Simulation summary

the reaction MoH2(EtCp)2* → MoH2(cyclo[C(CHCH3)CHCHCHCH])(EtCp)* + H* on Mo(110) by rev-vdW-DF2 (remark: this method puts whole depositions too far uphill) => surface reaction energy ΔE, each adsorbate in its own cell -0.75 eV
gas-phase reaction TeH(NiPr2) → TeH(NHiPr) + propene by PBE0-D3(BJ) (remark: not checked against measurements) => single-step enthalpy barrier at 298 K 252.4 kJ/mol, single-step entropy of activation, ΔS‡, at 298 K and 1 bar 3 J/(mol K)